We ran HSE06 on r²SCAN geometries on an O atom (bonded to 2 In and 1 Ga at 1.83 to 2.23 Å) in amorphous InGaZnO4 quenched at 3 K/ps (defect-free, melt-quenched sample 5) (remark: such values missed their lab check; a learned potential made the glass) and found that its ¹⁷O quadrupolar coupling constant C_Q is 5.57 MHz.

When the reaction Ru(EtCp)(NC4H4) → Ru(EtCp)* + NC4H4* (Ru(EtCp)(NC4H4) = (ethylcyclopentadienyl)(pyrrolyl)ruthenium) on clean (001) surface of C54-type TiSi2 (1.57 nm² surface unit cell, gas-phase pressure of 10 Pa) is calculated with transition-state theory on r²SCAN+rVV10 (remark: this method missed its lab check on sticking probabilities; a higher saddle may lie on the way; the adsorbed molecule has a nearly broken bond; the product can fall back, so it assumes a further step that takes 1 s; the slab has a lower form), the log10 of the net rate per site in s⁻¹ at 150 °C, ignoring competing reactions is -2.5, the log10 of the net rate per site in s⁻¹ at 250 °C, ignoring competing reactions is -1.9, the log10 of the net rate per site in s⁻¹ at 350 °C, ignoring competing reactions is -1.5 and the log10 of the net rate per site in s⁻¹ at 450 °C, ignoring competing reactions is -1.3.

We ran r²SCAN+rVV10 on MgCp2 adsorbed on Si(100)-(2×1), with one NH2 and one H on each dimer, and every NH2 on the same side of the row (coverage 0.85 per nm², intact) (remark: partly dissociated, with a bond stretched by over 18%) and found that its net Bader charge of the adsorbate is 0.06 e and its adsorption-induced change in vacuum level, ΔE_vac is 1.00 eV.

When interstitial H in monoclinic ZrO2 in P21/c (net spin 1 μB at charge 0 and 0 μB at charge -1, in a metastable form at charge -1) is calculated with HISS + one-dimensional multiphonon theory with HSE06 coupling (remark: one charge is never the lowest (negative U); a lower electronic state was found; near or past the s-wave limit, so it only shows fast capture; such values missed their lab check badly, and real capture can be far faster), the direct nonradiative multiphonon electron capture cross section at T = 300 K, initial charge state 0 is 5.6e-16 cm².

We ran transition-state theory on r²SCAN+rVV10 on a lone Au ad-atom on Ru(0001) (remark: this method missed its lab check on barriers; the program warned about an electronic state) and found that its jump rate per path along the easiest diffusion direction at 25 °C is 1.4e+10 s⁻¹ and its jump rate per path along the easiest diffusion direction at 100 °C is 3.3e+10 s⁻¹.

When the titanium rhodium silicide TiRhSi in Pnma, no. 62 (r2SCAN cell and atomic positions, with c > a > b) is calculated with HSE06, the ballistic conductance per unit area across the (111) plane is 0.485 ×10¹⁵ S/m².

We ran RPBE-D3//r²SCAN+rVV10 on atomic N adsorbed on fluorinated monoclinic HfO2(-111), with 18.3 F per nm² (surface coverage 0.76 /nm²) (remark: not checked against measurements; the surface is metastable, as it has a lower form; a bond of the surface opens) and found that its E_slab+ads − E_slab − E_ads,free is -1.19 eV and its adsorption energy relative to ½ N2 is 3.87 eV.

When the reaction O-H* + AlMe2(OiPr) → O-AlMe2* + iPrOH (AlMe2(OiPr) = isopropoxodimethylaluminium) at a full inhibitor layer of bis(dimethylamino)dimethylsilane (bound by SiMe2(NMe2)2 + H* → SiC4H12N* + C2H7N; 2.1 per nm²), less one molecule per cell, on amorphous SiO2 with 4.1 OH per nm² (1.45 nm² cell) is calculated with rev-vdW-DF2//r²SCAN+rVV10 (remark: not checked against measurements; one patch of a glass that a learned potential made; the reference layer relaxed to a lower form; the slab has a lower form), the transition-state energy referenced to the reactants at infinite separation is -0.68 eV, the E_a from the adsorbed state is 0.73 eV, the reaction energy from the separated reactants to the adsorbed products is -1.50 eV and the ΔE_rxn (separated reactants → separated products) is -0.20 eV.